Calculated properties

[SCAN] L10 PdPt: volume = 14.7 Å³ per atom
[rev-vdW-DF2] hafnium zirconium sulfide (HfZrS4) (C2/m): calculated band gap = 0.72 eV
[PET-MAD-S 1.6 (machine-learned potential)] In2PSb(11-20) surface (R3m), film thickness 4.4 Å: surface energy = 0.43 J/m²
[r²SCAN+SOC] intermetallic TaZrCu(100) surface (I4mm), film thickness 7.2 Å: work function = 3.81 eV